Computed values

crystal  space group  system  theory  remark  result
Mn3IrRhSe8  Cm, monoclinic  -  DFT-r2SCAN  not the ground state  net spin moment 0.85 μ_B/atom
In3GaAsSb3(11-20) slab  R3m, rhombohedral  4.5 Å thick film  DFT-PBEsol  -  E_surf 0.39 J/m^2
Au3Ag2In4(11-20) slab  P3m1, trigonal  9.0 Å thick film  DFT-r2SCAN  -  vacuum work function 4.38 eV
LiLuNiGe  F-43m, cubic  neutral missing Li atom (v_Li), relative to the pure elements, supercell of 32 atoms  DFT-r2SCAN  doubtful  formation energy E_f 0.00 eV